Compound	System	Functional	Remark	Result
α-PbO₂-structured TiO₂ with 1 Ti replaced by Y and 1 O replaced by F in a cell of 16 formula units	relaxed to zero stress, lowest-energy configuration sampled, SG P1	HSE06 on r2SCAN+rVV10 geometries	not checked against measurements; the α-PbO2-type cell's phonons weren't tested	theoretical energy gap 4.33 eV
t-ZrO₂:Be (P42/nmc) with 3.12% Be on the cation sublattice and 1.56% charge-compensating V_O on the O sublattice	epitaxially strained to the (001) plane of the polar phase at +2% biaxial strain, in its own lowest-energy orientation, single Zr₃₁BeO₆₃ SQS	HSE06 on r2SCAN+rVV10 geometries	not checked against measurements; the tetragonal cell is distorted, and is tetragonal only on average	theoretical energy gap (counting any defect levels) 5.71 eV